Simulation summary

compound; space group; system; theory; Q_Bader(V), q = +1 [e]; Q_Bader(V), q = 0 [e]; Q_Bader(V), q = -1 [e]; Q_Bader(V), q = -2 [e]
PZT 50/50; #160; vanadium-on-titanium substitution; r2SCAN meta-GGA; 2.37; 2.19; 1.96; 1.72